DFT results

formula, case, theory, "mag. moment on the Ti (atomic spheres, 106.56 fs) [μB]", "mag. moment on the Ti (atomic spheres, 137.43 fs) [μB]"
"O-substituted TiN(100) (1.4 O per nm² on N sites), initially bare", "recoil ejection of Ti from the surface, outward normal kick of 8.854 eV, Ti site with 4 Ti-N and 1 Ti-O bonds to the surface, 0.20 Å down from the uppermost atom, 0.71 nm² surface cell at 0 K, one trajectory", r²SCAN molecular dynamics, 2.47, 2.50